DFT results

1. 4H-carborundum, Ni-for-Si substitution, 4H polytype, charge +1, spin 1/2, on the hexagonal site of Si, about Cs symmetry, nucleus: C with 3 Si at 1.89 to 1.91 Å and 1 Ni at 1.92 Å, 1.92 Å from the atom with the most spin, mean of 2 alike: PBEsol on HSE06 geometries ¹³C isotropic hyperfine parameter a_iso 5.40 MHz, dipolar part of the ¹³C hyperfine interaction, (A∥ − A_iso)/2 6.25 MHz, Voronoi spin population of the atom 0.052 electrons
2. cubic diamond (carbon), C–C defect pair (C_i–C_i), charge -1, spin 1/2, about C1 symmetry, nucleus: C with 4 C at 1.55 to 1.56 Å, 4.39 Å from the atom with the most spin: r²SCAN on HSE06 geometries (remark: in a test radical the isotropic part was over 25% off the all-electron value) ¹³C isotropic hyperfine parameter a_iso 31.8 MHz, dipolar part of the ¹³C hyperfine interaction, (A∥ − A_iso)/2 1.68 MHz